DFT results

## NF3 adsorbed on fluorinated monoclinic HfO2(-111), with 18.3 F per nm², coverage 0.76 per nm², intact
HSE06-D3//r2SCAN+rVV10 results
remark: not checked against measurements; the surface is metastable, as it has a lower form
adsorption energy (negative if bound): -0.22 eV

## fourth transition state in the aqueous cleavage of the Si-Ge bond of SiF3-GeH3 (a cluster model of SiGe) by HF2⁻, 3 further explicit waters, etchant at 1 mol/L, associative path; at this point: 2 H transfers
ωB97M-V/SMD//B3LYP-D4 results
intrinsic atomic orbital charge on the central Si: 2.10 e
intrinsic atomic orbital charge on the leaving Ge: -0.34 e

## c-Si, Sn$_{\mathrm{Si}}$-H$_{\mathrm{i}}$ pair, charge 0, spin 1/2, about C3v symmetry, nucleus: H with 1 Si at 1.56 Å, part of the defect, 4.39 Å from the atom with the most spin
r2SCAN on HSE06 geometries results
remark: this charge is never the stable one; sensitive to the k-mesh
net spin on the atom (in its Voronoi cell): 0.068 electrons

## ZrN in Fm-3m, randomly placed Zr vacancies, 2.9 per 100 lattice sites, or 6% of the Zr sites, atoms at rest, averaged over directions
PBEsol + Kubo-Greenwood results
remark: not checked against measurements
residual resistivity: 17.7 μΩ cm
residual resistivity per defect concentration: 6.1 μΩ cm per % of sites

## gaseous InH2Ph, name: dihydrido(phenyl)indium
ωB97M-V without VV10//ωB97X-D3(BJ) results
remark: not checked against measurements
mean static electronic polarizability: 16.3 Å³

## single gas-phase pair of neutral C and Ar atoms, lowest electronic state found, relative to the separate atoms
scalar-relativistic MP2 results
remark: not checked against measurements
interaction energy (1.4 Å apart): 4.326 eV
interaction energy (1.5 Å apart): 2.957 eV
interaction energy (1.6 Å apart): 2.072 eV
interaction energy (1.8 Å apart): 1.056 eV
interaction energy (2 Å apart): 0.529 eV
interaction energy (2.2 Å apart): 0.242 eV

## dissociation of adsorbed RuH$_{2}$(PF$_{3}$)$_{2}$ into adsorbed RuH$_{2}$(PF$_{3}$) and PF$_{3}$ on the Al-terminated RuAl(100) surface
rev-vdW-DF2 results
remark: this method puts whole depositions too far uphill; an adsorbate has partly split
reaction energy (each species adsorbed separately): 0.22 eV

## gaseous PtF3, name: platinum trifluoride
PBE0-D3(BJ)//ωB97X-D3(BJ) results
remark: not checked against measurements
vertical ionization energy: 11.79 eV
vertical electron affinity: 3.39 eV
adiabatic electron affinity: 3.67 eV
anion vertical detachment energy: 4.03 eV